- a-InGaZnO4 model prepared by cooling at 3 K/ps, In atom (bonded to 5 O; 3.41 Å from the defect) at interstitial H (charge -1; as a hydroxyl; nearest metals Ga at 2.4 Å, Ga at 2.4 Å, In at 2.6 Å, In at 2.7 Å and In at 2.9 Å): r2SCAN meta-GGA (remark: not checked against measurements; a learned potential made the glass; metals trap two of the electrons, and in HSE06 such forms are almost never as stable as charge +1; without the cell's charged background, about 0.2 eV higher per unit of positive charge; with the core hole its sign may differ) initial-state indium 1s core-electron binding energy minus its mean value in the film without defects 0.48 eV, In 1s binding energy shift in the initial-state approximation, relative to the same atom without the defect 0.01 eV
- hydroxylated low-cristobalite SiO2(101) with 4.9 non-geminal silanols per nm², after 2.5 HCl per nm² have adsorbed, cell area 1.63 nm²: r²SCAN+rVV10 vacuum level shift relative to the unmodified surface, referenced to the electrostatic potential deep in the slab 0.77 eV